{"compound": "CaTi8S16", "space_group": "P-3m1", "method": "r2SCAN+rVV10", "R at λ = 450 nm [%]": 25, "R at λ = 550 nm [%]": 40, "R at λ = 633 nm [%]": 37, "R at λ = 650 nm [%]": 38}